Computed values

| formula | functional | remark | result |
|---|---|---|---|
| In0.5Al0.375Ga0.125P–Ga0.0625Al0.9375As heterointerface on GaAs(001) | HSE06 + SOC | - | conduction-band offset (Ga0.0625Al0.9375As minus In0.5Al0.375Ga0.125P) -0.059 eV; valence-band offset (In0.5Al0.375Ga0.125P minus Ga0.0625Al0.9375As) -0.173 eV; computed band gap of In0.5Al0.375Ga0.125P 2.200 eV; computed band gap of Ga0.0625Al0.9375As 1.968 eV |
| ZnTe–Cd0.125Mg0.875S0.4375Te0.5625 heterointerface on ZnTe(001) | HSE06 + SOC | - | conduction-band offset (Cd0.125Mg0.875S0.4375Te0.5625 minus ZnTe) -0.110 eV; valence-band offset (ZnTe minus Cd0.125Mg0.875S0.4375Te0.5625) 0.774 eV; computed band gap of ZnTe 1.989 eV; computed band gap of Cd0.125Mg0.875S0.4375Te0.5625 2.653 eV |
| InP0.9375As0.0625–Ga0.0625In0.9375As heterointerface on InAs0.5P0.5(001) | HSE06 + SOC | - | conduction-band offset (Ga0.0625In0.9375As minus InP0.9375As0.0625) -0.435 eV; valence-band offset (InP0.9375As0.0625 minus Ga0.0625In0.9375As) -0.381 eV; computed band gap of InP0.9375As0.0625 1.149 eV; computed band gap of Ga0.0625In0.9375As 0.332 eV |
| CdTe0.0625S0.9375–Cd0.6875Mg0.3125S0.625Se0.375 heterointerface on InP(001) | HSE06 + SOC | - | conduction-band offset (Cd0.6875Mg0.3125S0.625Se0.375 minus CdTe0.0625S0.9375) 0.298 eV; valence-band offset (CdTe0.0625S0.9375 minus Cd0.6875Mg0.3125S0.625Se0.375) 0.219 eV; computed band gap of CdTe0.0625S0.9375 1.790 eV; computed band gap of Cd0.6875Mg0.3125S0.625Se0.375 2.306 eV |
| Al0.375In0.625P–Hg0.0625Zn0.9375Se0.875Te0.125 heterointerface on Ge(110) | HSE06 + SOC | this method failed a lab check: barrier for electrons | conduction-band offset (Hg0.0625Zn0.9375Se0.875Te0.125 minus Al0.375In0.625P) -0.248 eV |
| In0.6875Al0.3125As0.5625Sb0.4375–GaSb heterointerface on GaSb(001) | HSE06 + SOC | - | conduction-band offset (GaSb minus In0.6875Al0.3125As0.5625Sb0.4375) 0.299 eV; valence-band offset (In0.6875Al0.3125As0.5625Sb0.4375 minus GaSb) -0.349 eV; computed band gap of In0.6875Al0.3125As0.5625Sb0.4375 0.639 eV; computed band gap of GaSb 0.589 eV |
| Hg0.375Mg0.625Se0.0625Te0.9375/CdTe on CdTe(001) | HSE06 + SOC | - | conduction-band offset (CdTe minus Hg0.375Mg0.625Se0.0625Te0.9375) 0.032 eV; valence-band offset (Hg0.375Mg0.625Se0.0625Te0.9375 minus CdTe) -0.157 eV; computed band gap of Hg0.375Mg0.625Se0.0625Te0.9375 1.391 eV; computed band gap of CdTe 1.266 eV |
| Al0.875Ga0.125Sb/GaSb on GaSb(110) | HSE06 + SOC | - | conduction-band offset (GaSb minus Al0.875Ga0.125Sb) -0.418 eV; valence-band offset (Al0.875Ga0.125Sb minus GaSb) -0.365 eV; computed band gap of Al0.875Ga0.125Sb 1.376 eV; computed band gap of GaSb 0.593 eV |
| GaAs–AlSb0.3125P0.6875 heterointerface on GaAs(001) | HSE06 + SOC | - | conduction-band offset (AlSb0.3125P0.6875 minus GaAs) -0.049 eV; valence-band offset (GaAs minus AlSb0.3125P0.6875) 0.170 eV; computed band gap of GaAs 1.304 eV; computed band gap of AlSb0.3125P0.6875 1.424 eV |
| Zn0.0625Cd0.8125Mg0.125Te–Hg0.5625Cd0.3125Mg0.125Te heterointerface on CdTe(110) | HSE06 + SOC | - | conduction-band offset (Hg0.5625Cd0.3125Mg0.125Te minus Zn0.0625Cd0.8125Mg0.125Te) -0.654 eV; valence-band offset (Zn0.0625Cd0.8125Mg0.125Te minus Hg0.5625Cd0.3125Mg0.125Te) -0.271 eV; computed band gap of Zn0.0625Cd0.8125Mg0.125Te 1.432 eV; computed band gap of Hg0.5625Cd0.3125Mg0.125Te 0.507 eV |
| GaSb0.1875As0.8125–Ga0.8125In0.1875As heterointerface on GaSb0.1875As0.8125(001) | HSE06 + SOC | - | conduction-band offset (Ga0.8125In0.1875As minus GaSb0.1875As0.8125) -0.167 eV; valence-band offset (GaSb0.1875As0.8125 minus Ga0.8125In0.1875As) 0.205 eV; computed band gap of GaSb0.1875As0.8125 0.935 eV; computed band gap of Ga0.8125In0.1875As 0.972 eV |
| In0.6875Ga0.3125As/In0.375Al0.3125Ga0.3125As0.875Sb0.125 on InP(001) | HSE06 + SOC | - | conduction-band offset (In0.375Al0.3125Ga0.3125As0.875Sb0.125 minus In0.6875Ga0.3125As) 0.484 eV; valence-band offset (In0.6875Ga0.3125As minus In0.375Al0.3125Ga0.3125As0.875Sb0.125) 0.059 eV; computed band gap of In0.6875Ga0.3125As 0.477 eV; computed band gap of In0.375Al0.3125Ga0.3125As0.875Sb0.125 1.020 eV |
| Sr0.5Ca0.5Hf0.75Sn0.25O3/Ba0.5Pb0.5HfO3 on PbHfO3(001) | a dielectric-dependent hybrid + SOC | this method failed a lab check: barrier for electrons | conduction-band offset (Ba0.5Pb0.5HfO3 minus Sr0.5Ca0.5Hf0.75Sn0.25O3) -0.983 eV |
| Zn0.9375Mg0.0625O–Zn0.75Mg0.25O heterointerface on Zn0.9375Mg0.0625O(0001) | HSE06 + SOC | - | conduction-band offset (Zn0.75Mg0.25O minus Zn0.9375Mg0.0625O) 0.263 eV; computed band gap of Zn0.9375Mg0.0625O 2.606 eV; computed band gap of Zn0.75Mg0.25O 3.037 eV |
| PbZrO3/Ba0.5Ca0.5SnO3 on YLuO3(001) | a dielectric-dependent hybrid + SOC | this method failed a lab check: barrier for electrons | conduction-band offset (Ba0.5Ca0.5SnO3 minus PbZrO3) -1.032 eV |
| GaAs0.1875Sb0.8125/AlSb on InAs(001) | HSE06 + SOC | - | conduction-band offset (AlSb minus GaAs0.1875Sb0.8125) 0.618 eV; valence-band offset (GaAs0.1875Sb0.8125 minus AlSb) 0.380 eV; computed band gap of GaAs0.1875Sb0.8125 0.422 eV; computed band gap of AlSb 1.419 eV |